DFT results

[GGA-PBEsol] Cl6 Cs1 V1 (C2/m, No. 12): unit cell dimension a = 10.39 angstrom, unit-cell parameter b = 6.883 angstrom, c = 8.159 angstrom, calculated density = 2.773 g cm⁻³, average nearest-neighbor distance ⟨dNN⟩ = 2.412 angstrom, angle between the a and c axes of the conventional cell = 125.5 °
[r2SCAN meta-GGA] Cs2 Na1 Nb1 Se4 (I-42m, No. 121): unit cell dimension a = 8.749 angstrom, c = 7.441 angstrom, calculated density = 4.067 g cm⁻³, average nearest-neighbor distance ⟨dNN⟩ = 2.785 angstrom
[r2SCAN meta-GGA] omega-phase Nb: unit cell dimension a = 4.885 angstrom, c = 2.666 angstrom, calculated density = 8.402 g cm⁻³, average nearest-neighbor distance ⟨dNN⟩ = 2.666 angstrom, minimum distance from Nb to its nearest neighbors = 2.666 angstrom, distance from Nb to its farthest first-shell neighbor = 3.119 angstrom [experiment: Nb (cubic, Im-3m): density = 8.57 g/cm³ (298 K)]
[r²SCAN+rVV10] Fe1 H1 O2 (P1, No. 1): unit cell dimension a = 3.080 angstrom, unit-cell parameter b = 3.815 angstrom, c = 6.383 angstrom, calculated density = 4.054 g cm⁻³, average nearest-neighbor distance ⟨dNN⟩ = 1.474 angstrom [experiment: Fe1 H1 O2 (orthorhombic): density = 4.26 g/cm³ (298 K)]